DFT results

pristine (0001) facet of α-phase Al2O3, surface O atom (bonded to 2 Al, and to Si of the adsorbate; 0.2 Å above the adsorbate-free surface's top heavy atom) beside intact adsorbed trisilylamine, adsorbed at a surface density of 0.73 × 10¹⁴ per cm² | PBEsol ΔSCF on r2SCAN+rVV10 geometries (remark: its lab check passed, but had no case like this; at best metastable, as a reacted form is lower) | O 1s core-electron binding energy (CEBE) from the adsorbate-free substrate's vacuum level on a scale anchored to one measured line: 537.13 eV | XPS chemical shift of O 1s from the substrate component: 1.67 eV
third transition state of H3PO4-aided water attack on the silicon nitride model cluster Si(NH2)2(OH)-N(SiH3)2 in aqueous solution (Si–N cleavage pathway), 3 further explicit waters, etchant at 1 mol/L, associative path; at this point: Si-O forms | ωB97M-V/SMD//B3LYP-D4 | WBI of the Si–N bond to the leaving group: 0.70 | partial charge on the central Si from IAO population analysis: 1.78 e | intrinsic atomic orbital (IAO) charge of the departing nitrogen: -1.33 e | WBI of the forming Si–O bond: 0.09
elementary step CH3N(CH2)CH2CN(CH3)CH3* + * → CH3N(CH)CH2CN(CH3)CH3* + H* on Ni(111) | harmonic transition-state theory on optB88-vdW//rev-vdW-DF2 (remark: the same calculation in rev-vdW-DF2 missed its lab check on barriers) | base-10 logarithm of the forward reaction rate constant in s⁻¹ at 200 °C: 6.4 | base-10 logarithm of the forward reaction rate constant in s⁻¹ at 300 °C: 7.6 | base-10 logarithm of the forward reaction rate constant in s⁻¹ at 400 °C: 8.4 | 300 °C reverse rate constant per site at unit coverages, log10(k/s⁻¹): 7.9
low-density a-InGaZnO4 (ρ = 4.75 g/cm³), Ga atom (bonded to 5 O; to 4 O without the defect; 3.26 Å from the defect) at an O vacancy (charge +2; the missing O was bonded to 2 In and 1 Zn; nearest metals In at 2.5 Å, Zn at 2.6 Å, In at 2.7 Å, Ga at 3.3 Å and Ga at 3.6 Å) | LAK on r2SCAN geometries (remark: such values missed their lab check; a learned potential made the glass; the structure isn't a minimum in HSE06; includes a lasting rearrangement of the glass) | ⁷¹Ga QCC (C_Q): -10.2 MHz
bare TiSi2 (001) substrate (C54 phase), Si atom (bonded to 4 Cl) of intact adsorbed SiCl4, adsorbed at a surface density of 0.64 × 10¹⁴ per cm² | RPBE ΔSCF on r2SCAN+rVV10 geometries (remark: its lab check passed, but had no case like this; the thin slab distorts; the surface is metastable, as it has a lower form; at best metastable, as a reacted form is lower) | binding energy E_b of the silicon 2p3/2 level with respect to the Fermi energy after calibration to one experimental line: 103.17 eV | XPS chemical shift of Si 2p3/2 from the substrate component: 4.09 eV
one Ru adatom on 0.25 ML C/Cu(100) | DFT-PBEsol (remark: not checked against measurements; the adatom is metastable, as it's lower once it enters or rearranges the surface; the added element's arrangement is assumed) | adatom migration barrier for hopping in the most favourable direction: 0.432 eV
gaseous OF2, name: oxygen difluoride | ωB97X-D3(BJ) | harmonic frequency ω_1 (of 3 modes, lowest first): 510 cm-1 | harmonic frequency ω_2 (of 3 modes, lowest first): 972 cm-1 | harmonic frequency ω_3 (of 3 modes, lowest first): 1072 cm-1
one Ti atom on a freestanding ML h-BN membrane with a tetra-vacancy (B site and its three nearest-neighbour sites empty) | rev-vdW-DF2 on r2SCAN+rVV10 geometries (remark: not checked against measurements; the top is a crossing of two electronic states; leaving the opening costs more; this method shows no barrier at that structure) | activation energy for penetration of the sheet from the site where it lands: -0.07 eV